Simulation summary

We ran mTASK on B2S2O9 (C2) (+1% biaxial strain in the (001) plane) and found that its effective mass of electrons is 0.94 mₑ.
We ran rSCAN on Ge4Se3Te (#6) (uniaxially strained by +1.6% along [010], zero transverse strain) (remark: doubtful) and found that its effective mass of electrons is 0.28 mₑ.
When C16H4F6P2S2 (#2) is calculated with rVV10, the effective mass of electrons is 3.02 mₑ.
We ran vdW-DF3-opt1 on LiCdI3 (#12) and found that its effective mass of electrons is 0.34 mₑ.
When double perovskite strontium aluminum niobate ((111)-plane biaxial strain: +1.5%) is calculated with HISS (remark: doubtful: the result may have an error that comes from the set-up or the analysis), the effective mass of electrons is 0.89 mₑ.
We ran rVV10 on C18H12N4 (#2) (remark: doubtful) and found that its effective mass of electrons is 1.33 mₑ.
We ran OFR2 on calcium diselenite (CaSe2O5) (#15) (remark: doubtful) and found that its effective mass of electrons is 1.82 mₑ.
We ran AK13 on Cd2HgZn2Te5 (#160) and found that its effective mass of electrons is 0.13 mₑ.